First-principles data

Task: estimate the RPBE on r2SCAN geometries result for Ni solute in tantalum nitride in P-62m (rich limits from the elemental reference phases or the onset of spontaneous vacancy formation, neglecting secondary compound phases) (remark: the same calculation in r2SCAN missed its lab check; may not be converged with the cell's size; this route is in doubt).
Answer: equilibrium activation energy of diffusion by Ta vacancies, from its most stable site (Ta-rich) 5.32 eV and equilibrium activation energy of diffusion by Ta vacancies, from its most stable site (N-rich) 3.35 eV

Q: What does RPBE on r2SCAN geometries give for dissolved La in Ta2N in P-31m (rich limits set by the pure elements or spontaneous vacancies, ignoring other compounds) (remark: the same calculation in r2SCAN missed its lab check)?
A: The equilibrium activation energy of diffusion by Ta vacancies, from its most stable site (Ta-rich) is 5.43 eV and the equilibrium activation energy of diffusion by Ta vacancies, from its most stable site (N-rich) is 4.25 eV.

Task: estimate the RPBE on r2SCAN geometries result for Zn solute in tantalum hemicarbide in P-3m1 (rich limits from the elemental reference phases or the onset of spontaneous vacancy formation, neglecting secondary compound phases) (remark: the same calculation in r2SCAN missed its lab check).
Answer: equilibrium activation energy of diffusion by Ta vacancies, from its most stable site (Ta-rich) 7.85 eV and equilibrium activation energy of diffusion by Ta vacancies, from its most stable site (C-rich) 6.86 eV